First-principles data

[DFT (PBEsol)] TaMo2N3 (P-62m): enthalpy of formation = -0.8 eV/atom
[DFT (PBE)] LaRh3B2 (P6/mmm): enthalpy of formation = -0.7 eV/atom